Calculated properties

Crystal; System; Theory; Remark; Clamped static relative permittivity perpendicular to the c axis; Static dielectric constant along c at fixed strain
Ca-Zr co-doped wurtzite GaN with 16.7% Ca and 16.7% Zr on the cation sites; (0001) film, 0% epitaxial strain, one Ga32Ca8Zr8N48 SQS supercell; LDA; not checked against measurements; 11.94; 14.66
Mg-Ti co-doped wurtzite GaN with 16.7% Mg and 16.7% Ti on the cation sites; (0001) film, +2% epitaxial strain, one Ga32Mg8Ti8N48 SQS supercell; r2SCAN+rVV10; not checked against measurements; 11.35; 13.26